Calculated properties

isolated Cr adatom on an unsupported 1T-PtSe2 monolayer by HSE06 (remark: the same atoms are lower as another defect; such sites, shapes and spins missed their lab check) -> vertical height of Cr above the outermost atomic layer of the monolayer, charge state 0 1.07 Å, Bader charge on Cr (q = 0) 0.90 e, total spin magnetization for charge state -1 3 Bohr magnetons, shortest Cr–Se bond length, charge state -1 2.30 Å, Bader charge on Cr (q = -1) 1.08 e